Calculated properties

DFT-r2SCAN gives a single carbon adatom per cell on the Mo/Si-terminated (100) face of A15-phase Mo3Si (lateral cell area of 95 Å²) a mean Mo–C bond distance across the interface between added atoms and substrate of 2.00 Å.
DFT-r2SCAN predicts that body-centered cubic Mo(110) with one adsorbed C atom in each surface cell (lateral cell area of 112 Å²) has a mean Mo–C bond distance across the interface between added atoms and substrate of 2.18 Å.